Computed values

Q: What does r2SCAN + SOC give for electrons in monoclinic MgSO₄·H₂O [No. 15]?
A: The thermoelectric power at 600 K and a carrier density of 1e+18 cm⁻³ is -497 μV/K, the thermoelectric power at 600 K and a carrier density of 1e+19 cm⁻³ is -301 μV/K and the thermoelectric power at 600 K and a carrier density of 1e+20 cm⁻³ is -126 μV/K.

Task: estimate the r2SCAN+rVV10 result for HgCdTe2 [Cm] (at 300 K).
Answer: κ_L,a 0.56 W m⁻¹ K⁻¹, lattice thermal conductivity along the b axis 0.67 W m⁻¹ K⁻¹ and κ_lat (c axis) 0.55 W m⁻¹ K⁻¹

Task: estimate the DFT (r2SCAN) result for MgIn2O4 [P4122].
Answer: α_a (300 K) 6.3 ppm/K, axial thermal expansivity (1/b)(db/dT) at 300 K 6.3 ppm/K and linear thermal expansion coefficient along the c axis at 300 K 6.2 ppm/K

Q: What does r2SCAN+U give for double perovskite Sr₂CoNbO₆ [No. 225]?
A: The ω_max is 845 1/cm, the average phonon frequency ⟨ω⟩ is 347 1/cm, the T_D derived from the average phonon frequency is 666 K, the width of the largest phonon bandgap is 103 1/cm, the zero-point vibrational energy is 64.6 meV/atom and the constant-volume specific heat (Cv, 298 K) is 0.457 J/(g K).

Q: What does DFT (r2SCAN) give for rhombohedral Sr₇CaPt₂O₁₂ [No. 155]?
A: The constant-volume specific heat (Cv, 298 K) is 0.370 J/(g K).

Task: estimate the r2SCAN+rVV10 result for monoclinic Tl₃BSe₃ [No. 11].
Answer: vibrational Helmholtz free energy at 50 K 25 meV/atom, vibrational Helmholtz free energy at 100 K 14 meV/atom, vibrational Helmholtz free energy at 200 K -21 meV/atom, vibrational Helmholtz free energy at 298 K -68 meV/atom, vibrational Helmholtz free energy at 600 K -251 meV/atom and vibrational Helmholtz free energy at 1000 K -553 meV/atom

Task: estimate the DFT (r2SCAN) result for L12-ordered CrPt₃ (calculated at 600 K).
Answer: 100 × F_cubic/F_harmonic at classical thermal displacements 22, four-phonon scattering as a percentage of all scattering of heat-carrying phonons 11 and off-diagonal contribution to lattice thermal conductivity in percent 5

Task: estimate the DFT (r2SCAN) result for tetragonal DyAu₂Si₂ [No. 139].
Answer: temperature coefficient of resistivity at 300 K 0.36 % per K, electrical resistivity at 77 K 3.5 μΩ·cm, ρ_wire (8 nm, 300 K, best of three axes) 35 μΩ·cm, current-weighted average electron MFP ⟨ℓ⟩ at 300 K 9.8 nm, transport relaxation time τ_tr (Drude model, 300 K) 10 fs and electronic part of the thermal conductivity at 300 K derived from the electrical resistivity via the W–F law 40 W m⁻¹ K⁻¹

Q: What does r2SCAN+rVV10 give for Ba5P2O2 [Ima2]?
A: The vibrational Helmholtz free energy at 50 K is 26 meV/atom, the vibrational Helmholtz free energy at 100 K is 19 meV/atom, the vibrational Helmholtz free energy at 200 K is -6 meV/atom, the vibrational Helmholtz free energy at 298 K is -43 meV/atom, the vibrational Helmholtz free energy at 600 K is -199 meV/atom and the vibrational Helmholtz free energy at 1000 K is -464 meV/atom.

Task: estimate the r2SCAN + SOC result for electrons in hexagonal Dy(OH)₃ [No. 176].
Answer: thermoelectric power at 600 K and a carrier density of 1e+18 cm⁻³ -513 μV/K, thermoelectric power at 600 K and a carrier density of 1e+19 cm⁻³ -317 μV/K, thermoelectric power at 600 K and a carrier density of 1e+20 cm⁻³ -139 μV/K and thermoelectric power at 600 K and a carrier density of 1e+21 cm⁻³ -37 μV/K

Task: estimate the DFT (r2SCAN) result for monoclinic Sm₃SbO₃ [No. 12].
Answer: ε_∞ 8.19, vibrational part of the static dielectric constant 17.2, refractive index n 2.86, birefringence 0.739, sub-gap reflectivity R 0.232 and electronic polarisability 23.5 Å³ per formula unit

Task: estimate the DFT (r2SCAN) result for orthorhombic Ti₃GeO [No. 63].
Answer: electron-phonon coupling strength 0.45, Σλ_ν/λ for the three lowest phonon branches (ν = 1–3) 17 %, superconducting critical temperature T_c 0.99 K, superconducting Tc from anisotropic theory 1.2 K, superconducting transition temperature from the McMillan formula 1.2 K and Allen-Dynes superconducting critical temperature 1.2 K